Calculated properties

| formula | space group | functional | result |
|---|---|---|---|
| Nb3 Ru1 Ta6 | P2_1/m | r2SCAN | tantalum 5d density of states at the Fermi energy per eV per tantalum atom 0.96; niobium 4d density of states at the Fermi energy per eV per niobium atom 1.03; ruthenium 4d density of states at the Fermi energy per eV per ruthenium atom 0.40 |
| Al2 Cu1 Ni2 | C2/c | r2SCAN | ε_2 at 0.5 eV excluding the intraband (Drude) term 56; ε_2 at 0.75 eV excluding the intraband (Drude) term 54; ε_2 at 1 eV excluding the intraband (Drude) term 45; ε_2 at 1.25 eV excluding the intraband (Drude) term 33; ε_2 at 1.5 eV excluding the intraband (Drude) term 24; ε_2 at 2 eV excluding the intraband (Drude) term 14 |